DFT results

| formula | space group | case | functional | remark | result |
|---|---|---|---|---|---|
| Gd-doped wurtzite AlN with Gd on 16.7% of cation sites | - | (0001) layer biaxially strained by +3%, one Al40Gd8N48 quasirandom cell, no configurational averaging | r²SCAN+rVV10 | this method missed its lab check | high-frequency dielectric constant perpendicular to the c axis 4.90; ε∞ parallel to c 5.00 |
| O vacancy with one H inside, in amorphous GaZnO (cation ratio Ga:Zn = 5:1) | - | no. of sampled sites that can trap electrons: 24, Fermi level position: CBM | HSE06 | a learned potential made the glass; not checked against measurements | share of sites most stable in charge state +1 67 %; share of sites most stable in charge state -1 33 % |
| D024 ZrPd3 | P63/mmc | relaxed using the r2SCAN functional | r²SCAN + Boltzmann transport with a constant mean free path | not checked against measurements | three-axis average of the transverse orbital MR at a field-mean free path product of 100 T nm 0.79 %; three-axis average of the transverse orbital MR at a field-mean free path product of 1000 T nm 33 %; orbital magnetoresistance with field parallel to current (average of three axes, B times mean free path = 100 T nm) 0.16 %; orbital magnetoresistance with field parallel to current (average of three axes, B times mean free path = 1000 T nm) 4.5 % |
| SiH2CH3* dissociation into CH3* and SiH2* on the Co/Si-terminated CoSi2(110) surface | - | - | r²SCAN+rVV10//rev-vdW-DF2 | the same calculation in rev-vdW-DF2 missed its lab check | activation energy (Ea) relative to the adsorbed reactant state 1.15 eV |
| bcc Mo Σ19 (116)[1-10] symmetric tilt grain boundary containing P | - | Mo substitutional site, 0.9 Å off the boundary plane, 1 solute/0.61 nm² | r2SCAN | this method missed its lab check | segregation energy ΔE_seg from a bulk Mo substitutional site (negative if bound) -2.28 eV |
| reaction AlH2(CH3CH(CH3)O)* → AlH(CH3CH(CH3)O)* + H* on Al-terminated γ-TiAl(110) | - | - | rev-vdW-DF2 | this method missed its lab check; the saddle has no imaginary mode on a rigid slab | activation energy (Ea) relative to the adsorbed reactant state 0.03 eV; energy of the activated complex relative to the reactant in the gas phase -2.34 eV |
| gas-phase dissociative ionization e⁻ + Mo(Me-amd) → Mo⁺ + Me-amd + 2 e⁻ | - | Me-amd: N,N'-dimethylacetamidinato | CCSD(T)//ωB97X-D3(BJ) | not checked against measurements | minimum energy thermochemically required for the reaction at 0 K 9.84 eV |
| gas-phase EI fragmentation TaF3 + e⁻ → [TaF2]⁺ + F + 2e⁻ | - | - | PBE0-D3(BJ)//ωB97X-D3(BJ) | not checked against measurements | minimum energy thermochemically required for the reaction at 0 K 14.42 eV |
| hydroxylated α-cristobalite SiO2(101) (single silanols, 4.9 OH/nm²) | - | N atom (in C12H16HfN; bonded to 2 H and Hf; accepting 2 H bonds from O) of the adsorbed product of the step O-Hf(MeCp)2(OMe)* + NH3 → O-Hf(MeCp)2(NH2)* + MeOH (earlier: Hf(MeCp)2Me(OMe) binds at O-H and loses Me as CH4), coverage 0.61 × 10¹⁴ cm⁻² | r²SCAN on r²SCAN+rVV10 geometries | the product may have lower forms | initial-state Bader charge of N (no core hole) -1.42 e; q_Bader(N) with the core hole (hole charge included) -1.32 e; adsorbate Bader electron gain in the core-hole state (overstates charge transfer) 0.13 |
| a-HfO2 with a surface OH coverage of 6.7 per nm² | - | reaction O-H* + HfCp(NMe2)3 → O-Hf(C5H5)(NMe2)2* + HNMe2 (HfCp(NMe2)3 = (cyclopentadienyl)tris(dimethylamido)hafnium) at a full inhibitor layer of acetic acid (bound by AcOH + OH* → C2H3O2* + H2O; 6.7 per nm²), less one molecule per cell,, 1.19 nm² periodic slab, gas held at 10 Pa | transition-state theory on HSE06-D3(BJ)//r²SCAN+rVV10 | not checked against measurements; a surface atom is drawn up, over an unknown barrier; from a constrained structure, not a true saddle; one patch of a glass that a learned potential made; the top may be a constrained point on the way into the layer; with estimated vibrations | Arrhenius activation energy of the reaction from the adsorbed state at 250 °C 2.69 eV; log10[k(250 °C)/s⁻¹] for the adsorbed precursor state reacting -17.8; log10 of the reactive sticking probability at 250 °C -30.1 |
| gaseous AlF3(NCMe) | - | name: (acetonitrile)trifluoroaluminium | binary-encounter-Bethe (BEB) theory on Hartree-Fock orbitals with an ωB97M-V threshold | not checked against measurements; its ionization threshold is unsure | total ionisation cross section σ_ion for 15 eV electrons 0.235 Å²; total ionisation cross section σ_ion for 20 eV electrons 1.63 Å²; total ionisation cross section σ_ion for 30 eV electrons 5.03 Å²; total ionisation cross section σ_ion for 50 eV electrons 8.57 Å²; total ionisation cross section σ_ion for 70 eV electrons 9.92 Å²; total ionisation cross section σ_ion for 100 eV electrons 10.4 Å² |
| In-Ga-Zn oxide (amorphous, 2:1:1 metal atomic ratio) | - | O atom (bonded to 3 In; 1.61 Å from the defect) at interstitial H (charge -1; as a hydroxyl; nearest metals In at 2.8 Å, In at 2.8 Å, In at 2.9 Å, In at 3.0 Å and In at 3.1 Å) | r2SCAN | not checked against measurements; a learned potential made the glass; it may ionize in a larger cell; metals trap two of the electrons, and in HSE06 such forms are almost never as stable as charge +1; includes a lasting rearrangement of the glass; without the cell's charged background, about 0.2 eV higher per unit of positive charge; with the core hole its sign may differ | initial-state ΔBE(O 1s) vs. the O mean in the defect-free film -0.31 eV; initial-state O 1s core-level binding energy shift relative to the same atom in the defect-free structure 0.28 eV |